Simulation summary

Ru(0001)-(1×1)-H with H in all fcc hollows, surface Ru atom (bonded to 2 H and 9 Ru, and to 2 C of the adsorbate; 0.3 Å above the adsorbate-free surface's top heavy atom) beside intact adsorbed 3-hexyne, surface concentration Γ = 0.99 nm⁻²; r2SCAN+rVV10 (remark: at best metastable, as a reacted form is lower; a bond of the surface opens); r(Ru-H) 1.79 Å; minimum bond distance r_min(Ru–Ru) 2.61 Å; maximum bond distance r_max(Ru–Ru) 2.85 Å; shortest Ru–C_ads bond distance 2.22 Å; longest surface–adsorbate Ru–C bond 2.25 Å
pristine RuAl (110) facet, surface Ru atom (bonded to H, 6 Al and 4 Ru; level with the adsorbate-free surface's top heavy atom) beside intact adsorbed HfCp(NMe2)3, surface concentration Γ = 1.00 nm⁻²; r2SCAN+rVV10 (remark: partly dissociated, with a bond stretched by over 18%; at best metastable, as a reacted form is lower); r(Ru-H) 2.07 Å; shortest Ru-Al bond distance 2.57 Å; maximum bond distance r_max(Ru–Al) 2.62 Å; minimum bond distance r_min(Ru–Ru) 2.88 Å; maximum bond distance r_max(Ru–Ru) 3.01 Å